According to PET-OMat-S (machine-learned potential), the (100) surface plane of tetragonal Ti4NiBi2 (space group I4/mcm, no. 140) (10.5 Å film) has a surface energy of 1.21 J/m².